Simulation summary

| Compound | Space group | Case | Functional | Remark | Result | experimental value |
|---|---|---|---|---|---|---|
| CdCu₂SiS₂Te₂ | C2, monoclinic | - | LDA | - | formation energy -0.35 eV per atom | - |
| dhcp palladium | - | +1.6% uniaxial strain along [11-20], other dimensions held | LAK | - | calculated band gap 0.00 eV | unstrained Pd (phase not stated): band gap = 0 eV (a metal, no gap) |
| Mg₂Ni₃W | P4/mmm, tetragonal | - | HSE06 | - | calculated band gap 0.00 eV | - |
| CsK2OI | P4/mmm | - | r²SCAN+D4 | doubtful: the cell and its end members may not have kept one structure | energy of mixing from K3OI and Cs3OI in the Pm-3m structure 29.75 meV/atom | - |
| ordered Mg₀.₄Cd₀.₂Zn₀.₄S | I4̄m2, tetragonal | +1.5% biaxial strain in the (001) plane | PBEsol | without LO-TO splitting | highest zone-center phonon 397 cm⁻¹ | - |
| BaSrCaS3 | C2/m | - | PBEsol | - | mean electronic relative permittivity 5.073; long-wavelength refractive index (mean over directions) 2.252 | - |
| ordered NbS₀.₇₅Se₁.₂₅ | P3m1, trigonal | +2.4% uniaxial strain along [1-100], other dimensions held | r²SCAN+D3(BJ) | - | density of states within about 0.4 eV of the Fermi level 0.711 states/eV per atom; energy relative to the unstrained cell 6.077 meV/atom; uniaxial stress, positive in tension 3.654 GPa | - |
| SrCaZr2N4 | P4mm | - | r2SCAN | - | volume 16.5 Å³ per atom | - |
| AgCuGa4 | P4/mmm | - | MACE-MPA-0 (machine-learned potential) | - | lowest optical phonon at the zone centre (negative if imaginary) 62.42 cm⁻¹ | - |
| Al₄PdRu₃ | Im3̄m, cubic | - | PBEsol | - | density of states within about 0.4 eV of the Fermi level 0.618 states/eV per atom; shear modulus (Hill average) 110.5 GPa; Young's modulus (Hill average) 282.1 GPa; highest zone-centre vibration of the computed cell 353.6 cm⁻¹; energy of mixing from PdAl and RuAl in the Pm-3m structure -52.84 meV/atom; Poisson's ratio (Hill average) 0.276 | - |
| AgAlS2 | P3m1 | +1% biaxial strain in the (10-10) plane | PBEsol | - | energy relative to the unstrained cell 1.895 meV/atom; mean in-plane stress, positive in tension 1.747 GPa | - |
| TlZnCsCl₄ | I4mm, tetragonal | - | WC | - | formation energy -1.36 eV per atom | - |
| VMnInH₆ | P312, trigonal | - | r2SCAN | doubtful: the cell isn't fully relaxed | volume 11.0 Å³ per atom | - |
| Se | C2/m | - | r²SCAN+D3(BJ) | - | lowest optical phonon at the zone centre (negative if imaginary) -48.09 cm⁻¹ | - |
| BaKAs | F4̄3m, cubic | - | WC | without LO-TO splitting | highest zone-center phonon 130 cm⁻¹ | - |
| lead(II) oxide (PbO) | I4/m, tetragonal | +3.6% shear strain between [100] and [001] | HISS | doubtful: the k-points may have missed a band edge, or a crossing of bands | calculated band gap 2.41 eV | unstrained PbO (phase not stated): band gap = 2.76 eV |
| Ru₂HfSb | P4/mmm, tetragonal | - | PBEsol | - | formation energy -0.44 eV per atom | - |
| SnHgS | Pmn2₁, orthorhombic | - | sX-LDA | - | volume 27.4 Å³ per atom | - |
| Ga₂CaSiN₄ | I4̄2m, tetragonal | - | PBEsol | - | hole mass (harmonic mean over directions) 1.016 m_e; shear modulus (Hill average) 69.57 GPa; Young's modulus (Hill average) 181.1 GPa; elastic constant C11 311.9 GPa; elastic constant C12 112.8 GPa | - |
| MoTiSi₂C₄ | P3m1, trigonal | at 4 GPa | vdW-DF2 | - | volume 12.1 Å³ per atom | - |
| ordered La₃Zn₂Al₀.₅Ga₀.₅ | I4/mmm, tetragonal | - | PBEsol | - | volume 25.4 Å³ per atom | - |
| MoNb₂Ta₄ | Cmmm, orthorhombic | - | r2SCAN | - | density of states within about 0.4 eV of the Fermi level 0.892 states/eV per atom; highest zone-centre vibration of the computed cell 316.8 cm⁻¹; energy of mixing from Ta4Nb3 and Ta4Mo3 in the P6/mmm structure -6.408 meV/atom | - |
| Bi₂Cs₂O₅ | P1, triclinic | -2.25% uniaxial strain along [100] | PBEsol | - | calculated band gap 1.47 eV | - |
| wurtzite MgSe | P63mc | - | PBEsol | - | volume 26.2 Å³ per atom | - |
| Al₂RhCu | P4/mmm, tetragonal | - | r2SCAN | - | density 6.976 g/cm³; mean distance to the nearest neighbour 2.573 Å; mean distance from Rh to its 8 nearest neighbours 2.573 Å; mean distance from Cu to its 8 nearest neighbours 2.573 Å | - |
| SrHOBr | P63mc | - | WC | - | electron effective mass 0.34 electron masses | - |
| Ag₂Si | P4/nmm, tetragonal | - | PET-OMAD-S (machine-learned potential) | - | formation energy 0.21 eV per atom | - |
| AgPtZr₄ | P4/mmm, tetragonal | - | rMS-RPBEl | - | volume 20.7 Å³ per atom | - |
| MgZn2Cl6 | C2/m | on the lattice of MgCd2Cl6 | rVV10 | without LO-TO splitting | highest zone-center phonon 281 cm⁻¹ | - |
| Ir₃Ni₅Ta₄ | C2/m, monoclinic | - | r2SCAN | - | density of states within about 0.4 eV of the Fermi level 0.791 states/eV per atom; highest zone-centre vibration of the computed cell 237.8 cm⁻¹; energy of mixing from TaIr2 and TaNi2 in the Cmmm structure 6.724 meV/atom | - |
| Cu₃Ni | I4/mmm, tetragonal | - | MS-B86bl | - | density of states within about 0.2 eV of the Fermi level 0.458 states/eV per atom; mean Fermi velocity 5.464 10⁵ m/s | - |
| YGa4AlN6 | P3m1 | - | DD-PBE0 | - | calculated band gap 3.18 eV | - |